Computed values

In5P3As2 (space group R3m, rhombohedral), +1.2% biaxial strain parallel to (0001); GFN1-xTB (tight binding); volume 27.5 Å³ per atom
Ba2SbTaO6 (space group P4/mmm); r2SCAN; volume 15.1 Å³ per atom
Si2GeSn (space group P-4m2, tetragonal); LDA; volume 23.5 Å³ per atom
Cd3S2Te (space group P3m1, trigonal); LDA; volume 26.9 Å³ per atom